Calculated properties

HISS+SOC predicts that Cs3AuI2 (I4/mmm, tetragonal) has a theoretical direct band gap of 3.354 eV, a hole effective mass mh* harmonically averaged over directions of 1.233 m_0, a Voigt–Reuss–Hill shear modulus of 4.34 GPa, a polycrystalline Young's modulus (Hill) of 11.17 GPa, a C11 of 14.42 GPa and a C12 of 9.73 GPa.